DFT results

1. Ge2Hf, (001)-cut slab, about 9 Å thick, with Zr for the outermost Hf: PBE electron work function 4.03 eV
2. trirutile MgO6Ta2(001) slab, 4.6 Å film: PBEsol CBM depth below vacuum 5.77 eV